DFT results

[PBEsol] MgIrGe in P4/nmm: volume = 17.0 Å³ per atom
[CAM-B3LYP] sphalerite-type CdTe, W(Cd) center, substitution level 1/16 (remark: doubtful): theoretical widest gap near the Fermi level = 2.252 eV; vs experiment: undoped CdTe (F-43m): band gap 1.49 eV (300 K)
[HSE06] V3B2 in P4/mbm, Cd(V) center (12-fold site), substitution level 1/18: density of states within about 0.4 eV of the Fermi level = 0.268 states/eV per atom
[MACE-MPA-0+D3(BJ) (machine-learned potential)] SrSO3 in P21/m: formation energy = -2.45 eV per atom; vs experiment: SrSO3 (phase not stated): formation enthalpy -1177 kJ/mol (298 K)
[r2SCAN] Fe3Al in Fm-3m, Sb(Al) center, substitution level 1/8 (remark: doubtful): net spin moment of the cell = 58.84 μB
[r2SCAN] La5In3 in I4/mcm, (101) surface plane, 13.8 Å slab: density of states within about 0.2 eV of the Fermi level = 1.018 states/eV per atom
[r²SCAN+D4+SOC] La7Bi3N2 in Cmmm, (100) surface plane, 7.7 Å slab: density of states within about 0.2 eV of the Fermi level = 0.897 states/eV per atom
[WC] SrNiGe2 in Cmmm, (100) surface plane, 10.3 Å slab: density of states within about 0.2 eV of the Fermi level = 0.580 states/eV per atom
[HSE06] CaCu2O3 in Pmmn, Zn(Ca) center, substitution level 1/8 (remark: doubtful: the cell isn't fully relaxed): density of states within about 0.4 eV of the Fermi level = 0.112 states/eV per atom
[HSE06] La2AgAl7 in P4mm, Ga(Al) center (site 4 of 5), substitution level 1/28: substitution energy = -0.13 eV
[HLE16] AgNb3O8 in Cm, P substituting for O (site 7 of 8), 1 in 24: net spin moment of the cell = 0.998 μB, largest spin moment on one atom = 0.326 μB
[RS-DDH] Mg2Cd2HgS5 in P1, Cu(Mg) center (site 2 of 2), substitution level 1/6: net spin moment of the cell = 1 μB